Calculated properties

| Compound | Case | Theory | Result |
|---|---|---|---|
| reactant complex (RC) of the protolysis GaClF$_{2}$(g) + HCl(g) → GaCl$_{2}$F(g) + HF(g) | calculated as a singlet | ωB97X-D3(BJ) | ΔS with respect to the free reactants at 298 K and 1 bar -114.8 J/(mol K); Hirshfeld charge of the first reactant fragment -0.25 e |
| product complex of the gas-phase reaction Hf(CH3)2Cp2 + SiH(NH2)3 → HfH(CH3)2Cp + Si(NH2)3(cyclo[CHCHCHCHCH]) | singlet; second reactant: a molecular model of a hydride on nitride; surface modeled: silicon nitride | ωB97X-D3(BJ) | ΔS with respect to the free reactants at 298 K and 1 bar -181.3 J/(mol K); r_Hf–Si (extra reactant–reactant bond) 3.07 angstrom; MBO(Hf–Si) for the additional bond between reactants 1 and 2 0.16; Hf···N separation in the shorter of the additional bonds joining the reactants 2.43 angstrom; Mayer bond order of the shorter additional Hf-N bond between the two reactants 0.34; d(Hf–N) of the longer extra bond linking the two reactants 2.49 angstrom |
| association complex formed by HfH$_{2}$Cl$_{2}$ and BH$_{3}$ in the gas phase before they exchange ligands to yield HfH$_{3}$Cl and BH$_{2}$Cl | calculated as a singlet | ωB97X-D3(BJ) | ΔS with respect to the free reactants at 298 K and 1 bar -144.3 J/(mol K); r_Hf–B (extra reactant–reactant bond) 2.28 angstrom; MBO(Hf–B) for the additional bond between reactants 1 and 2 0.56; r_Hf–H (extra reactant–reactant bond) 2.11 angstrom; MBO(Hf–H) for the additional bond between reactants 1 and 2 0.30; r_H–B (extra reactant–reactant bond) 1.25 angstrom |
| product complex of the gas-phase abstraction Cu(acac)2 + O → Cu(CH3C(O)CHC(CH2)O)(acac) + OH | quartet; acac: acetylacetonate | ωB97X-D3(BJ) | ΔS with respect to the free reactants at 298 K and 1 bar -93.1 J/(mol K); Hirshfeld charge of the first reactant fragment 0.22 e; α minus β electron population on the first reactant's atoms 2.05 |
| reactant complex (RC) of the protolysis Zr(NH$_{2}$)$_{2}$F$_{2}$(g) + NH$_{3}$(g) → Zr(NH$_{2}$)$_{3}$F(g) + HF(g) | calculated as a singlet | ωB97X-D3(BJ) | ΔS with respect to the free reactants at 298 K and 1 bar -139.6 J/(mol K); Hirshfeld charge of the first reactant fragment -0.25 e |
| reactant complex (RC) of the protolysis HfCl$_{4}$(g) + CH$_{3}$CH$_{2}$OH(g) → Hf(CH$_{3}$CH$_{2}$O)Cl$_{3}$(g) + HCl(g) | calculated as a singlet | ωB97X-D3(BJ) | ΔS with respect to the free reactants at 298 K and 1 bar -146.0 J/(mol K); Hirshfeld charge of the first reactant fragment -0.25 e |
| product complex of the gas-phase protolysis Rh(hfac)(CO)2 + HCl → RhCl(CO)2 + Hhfac | singlet; Hhfac: hexafluoroacetylacetone (enol), hfac: hexafluoroacetylacetonate | ωB97X-D3(BJ) | ΔS with respect to the free reactants at 298 K and 1 bar -122.8 J/(mol K); Hirshfeld charge of the first reactant fragment 0.17 e |
| reactant-side complex (gas-phase protolysis, TiI4 + PH3 → Ti(PH2)I3 + HI) | singlet | ωB97X-D3(BJ) | ΔS with respect to the free reactants at 298 K and 1 bar -145.8 J/(mol K); Hirshfeld charge of the first reactant fragment -0.19 e |